Computed values

* Be₂BiI (space group P3m1, No. 156): PET-OMat-S+D3(BJ) (machine-learned potential) (remark: without LO-TO splitting) ω_max(Γ) 502 1/cm
* HgBiO₂ (space group P4mm, No. 99): PBE+U+D3 DOS near E_F (about ±0.2 eV) 0.993 states/eV per atom, mean Fermi speed 1.630 10⁵ m/s